First-principles data

Cs2KAsF6 (Fm-3m)
functional: DFT-r2SCAN
modulus of elasticity in shear: 17 GPa
tensile modulus: 45 GPa

AlBS4Zn (#82)
functional: DFT-r2SCAN
modulus of elasticity in shear: 36 GPa
tensile modulus: 93 GPa

NaC2H3N4·2H2O (#2)
functional: r²SCAN+rVV10
modulus of elasticity in shear: 11 GPa
tensile modulus: 28 GPa

platinum aluminum phosphide Pt5AlP (#123)
functional: DFT-r2SCAN
modulus of elasticity in shear: 81.6 GPa
tensile modulus: 220 GPa

Na4P2S6 (#12)
functional: DFT-r2SCAN
modulus of elasticity in shear: 14 GPa
tensile modulus: 36 GPa

Mg2Pt4Si3 (Cmce)
functional: DFT-r2SCAN
modulus of elasticity in shear: 46 GPa
tensile modulus: 126 GPa

zirconium titanium carbide Zr2TiC2 (#12)
functional: DFT-r2SCAN
modulus of elasticity in shear: 110 GPa
tensile modulus: 269 GPa

sphalerite TeZn
functional: r²SCAN+rVV10
modulus of elasticity in shear: 25.2 GPa
tensile modulus: 65.1 GPa
measured: shear modulus = 23.5 GPa, Young's modulus = 61.1 GPa

Co2FeGa (Fm-3m)
functional: DFT-r2SCAN
modulus of elasticity in shear: 105 GPa
tensile modulus: 269 GPa

CuCd2GaTe4 (I-42m)
functional: r²SCAN+rVV10
modulus of elasticity in shear: 19 GPa
tensile modulus: 50 GPa

lithium nickel oxide Li3NiO3 (#58)
functional: r²SCAN+U
modulus of elasticity in shear: 36.4 GPa
tensile modulus: 95 GPa

BFMg2O3 (#62)
functional: r²SCAN+rVV10
modulus of elasticity in shear: 64 GPa
tensile modulus: 167 GPa